Calculated properties

Compound, Theory, Minimum Ir distance at the step's foot [Å], Adatom Bader charge at the step's foot [e], Magnitude of the Hirshfeld spin moment at the step's foot [μ_B]
one Co adatom at the triangular-microfaceted B step of the Ir(111) surface, r²SCAN+rVV10, 2.45, 0.52, 2.25